Calculated properties

We ran r²SCAN on Cs1 Lu1 O2 (I-42d, no. 122) and found that its high-frequency dielectric constant is 3.17, its lowest zone-centre optical mode frequency is 51 1/cm and its frequency of the highest optical mode at the Γ point (LO–TO splitting included) is 712 1/cm.